First-principles data

We ran MACE-MPA-0 (machine-learned potential) on MoPd$_3$ (R-3m, no. 166) and found that its VRH shear modulus G is 64.33 GPa, its Young's modulus (Voigt–Reuss–Hill average) is 172.4 GPa, its elastic tensor component C$_{11}$ is 283.6 GPa, its elastic tensor component C$_{12}$ is 150.2 GPa, its elastic tensor component C$_{13}$ is 103.7 GPa and its elastic tensor component C$_{33}$ is 337.7 GPa.
We ran GLLB-SC on B$_6$NP$_4$As (P3m1, no. 156) (at a pressure of 10 GPa) and found that its calculated band-gap energy is 0.70 eV.
We ran PBEsol on BaSrY$_2$O$_5$ (P-1, no. 2) (P-1 atomic arrangement with 0% mixed pairs) and found that its atomic volume is 16.3 Å³/atom.
When RuCu$_3$Al (I4mm, no. 107) is calculated with PBEsol+SOC, the electronic density of states near the Fermi level (within about 0.2 eV) is 0.699 states/eV per atom.
When Y$_2$Pt$_3$Pd$_3$ (Pmmm, no. 47) (lattice fixed to that of Sc$_2$Pt$_3$Pd$_3$) is calculated with PBEsol, the electronic density of states near the Fermi level (within about 0.2 eV) is 0.684 states/eV per atom.
When Cu$_2$CoTiSe$_4$ (I-42m, no. 121) is calculated with PET-OMat-S (machine-learned potential) (remark: without LO-TO splitting), the ω$_{max}$(Γ) is 293 cm-1.
We ran MS0 on In$_2$ScB$_2$N$_5$ (R3m, no. 160) (lattice fixed to that of In$_2$GaB$_2$N$_5$) (remark: doubtful) and found that its harmonic mean of the directional hole effective masses is 0.628 m₀.
When C$_7$H$_4$Br$_2$O (P2$_1$, no. 4) is calculated with rVV10, the atomic volume is 13.0 Å³/atom.
When aluminum selenide (Pna2$_1$, no. 33) (-1.6% uniaxial strain parallel to [100]) is calculated with r2SCAN, the lattice parameter a is 6.459 Å, the b is 11.09 Å, the c lattice constant is 12.17 Å, the density ρ is 4.433 g/cm³, the nearest-neighbor distance averaged over all atoms is 2.408 Å and the distance from selenium to the closest atom in its first coordination shell is 2.347 Å. Experiment gives unstrained Al2Se3 (α) a density of 3.9 g/cm³ (300 K).
We ran AM05 on Cu$_3$Ga (Fm-3m, no. 225) and found that its electronic density of states near the Fermi level (within about 0.2 eV) is 0.263 states/eV per atom and its avg. Fermi velocity v$_F$ is 11.92 10⁵ m/s.
When LaScPtNiZn$_4$ (Amm2, no. 38) is calculated with vdW-DF-C09, the electronic density of states near the Fermi level (within about 0.2 eV) is 0.491 states/eV per atom.
When Cs$_2$LiYI$_6$ (Fm-3m, no. 225) (-1% uniaxial strain parallel to [110]) is calculated with B1WC, the calculated band-gap energy is 3.96 eV.
We ran PBEsol on NaScAs$_2$O$_7$ (C2, no. 5) (biaxial ε$_∥$ = +1%, (001) plane) and found that its calculated lowest direct band-gap energy E$_{dir}$ is 3.576 eV.
When Hf$_2$IrRhPd$_2$Ga$_2$ (P-4m2, no. 115) is calculated with PBEsol, the atomic volume is 15.7 Å³/atom.
We ran PBEsol on MgHgZn2TeSe3 (Cm) (+1.5% biaxial strain in the (001) plane) and found that its atomic volume is 26.5 Å³/atom.
We ran rev-vdW-DF2 on LiYO$_2$ (P4/nmm, no. 129) (remark: doubtful) and found that its harmonic mean of the directional hole effective masses is 1.865 m₀.
We ran EAM (force field) on CoNi3Fe4 (R3m) and found that its elastic tensor component C$_{44}$ is 43.52 GPa, its Poisson's ratio ν$_H$ in the Hill approximation is 0.348, its aggregate compressional wave velocity V$_P$ is 4.981 km/s, its isotropic aggregate V$_S$ is 2.404 km/s and its Debye temperature Θ$_D$ from the average sound velocity is 358.8 K.
When Rb$_2$PbSe$_2$O$_8$ (R-3m, no. 166) is calculated with SevenNet-l3i5 (machine-learned potential), the bulk modulus K is 33 GPa.
When Ca2MnSbO6 (C2/m) (+1.2% shear strain between [001] and [010]) is calculated with r2SCAN (remark: not the ground state), the electron effective mass is 1.20 m₀.
When SrCaMgIn$_7$ (P-4m2, no. 115) is calculated with r2SCAN (remark: doubtful: two programs disagree under PBEsol), the density ρ is 5.665 g/cm³.
When Ba$_2$CaO$_3$ (P-3m1, no. 164) is calculated with HSE06, the enthalpy of formation is -2.67 eV per atom.
When MgPd4Au4 (I4/mmm) is calculated with SCAN (remark: doubtful: it includes the strain energy of another functional's geometry), the enthalpy of formation is -0.34 eV per atom.
When CrIr2 (Cm) is calculated with MACE-MPA-0 (machine-learned potential), the bulk modulus K is 296 GPa.
When MgBeZn$_2$O$_4$ (I-42m, no. 121) is calculated with r2SCAN, the harmonic mean of the directional hole effective masses is 0.927 m₀.